First-principles data

Crystal	Case	Theory	Remark	Shortest bond length Hf-O [Å]	Longest bond length Hf-O [Å]	Shortest bond length Hf-F [Å]	Longest bond length Hf-F [Å]	Bond length Hf-Br (to the adsorbate) [Å]
amorphous HfO₂ with a surface fluorine density of 6.7 nm⁻²	surface Hf atom (bonded to 3 O and 3 F, and to Br of the adsorbate; 2.7 Å below the adsorbate-free surface's top heavy atom) beside intact adsorbed HBr, adsorbed at a surface density of 0.84 × 10¹⁴ per cm²	r2SCAN+rVV10	one small patch, and a learned potential made the glass; the surface is metastable, as it has a lower form; at best metastable, as a reacted form is lower; a bond of the surface opens	1.96	2.05	2.19	2.22	2.82